First-principles data

## iron digermanide (C2/m, monoclinic)
r2SCAN meta-GGA results
volume scaling exponent of the magnetic moment: 2.31
bulk modulus: 101 GPa